Calculated properties

Within HSE, cubic BaLaGa2O6 [Fm-3m, cubic] is found to have a formation enthalpy of -2.25 eV/atom.
Within MS2, tetragonal LaMg2Si2 [I4/mmm, tetragonal] (remark: doubtful: it includes the strain energy of another functional's geometry) is found to have a formation enthalpy of -0.45 eV/atom.
rhombohedral ordered HgS0.4Se0.4Te0.2 [R3m, rhombohedral] was studied in AM05, where its formation enthalpy equals -0.16 eV/atom.
tetragonal BaCo2SbAs [I4mm, tetragonal] was studied in PET-OMat-S (machine-learned potential), where its formation enthalpy equals -0.48 eV/atom.
Within mBEEF, monoclinic Sr2MgPbS4 [P2/m, monoclinic] is found to have a formation enthalpy of -1.65 eV/atom.
Within r2SCAN+SOC, monoclinic TaTiGe2 [P2/m, monoclinic] is found to have a formation enthalpy of -0.29 eV/atom.
triclinic P2S3 [P-1, triclinic] was studied in rVV10, where its formation enthalpy equals -0.25 eV/atom. Measurements on P2S3 (phase not stated) find a formation enthalpy of -19.2 kcal/mol (298 K).
tetragonal Ru2FePd5 [I4/mmm, tetragonal] was studied in SevenNet-0 (machine-learned potential) (remark: not the ground state), where its formation enthalpy equals 0.12 eV/atom.
Within r2SCAN+SOC, Ba2Ag2AsBi [P-6m2] is found to have a formation enthalpy of -0.83 eV/atom.
monoclinic Al2InBNP3 [Cm, monoclinic] was studied in MACE-MPA-0 (machine-learned potential), where its formation enthalpy equals -0.32 eV/atom.
Within rVV10, Sr3Ga3Ge2SbO14 [P321] (remark: doubtful: it includes the strain energy of another functional's geometry) is found to have a formation enthalpy of -2.27 eV/atom.
Within SCAN, In4N3P [Cm] (remark: doubtful: it includes the strain energy of another functional's geometry) is found to have a formation enthalpy of -0.01 eV/atom.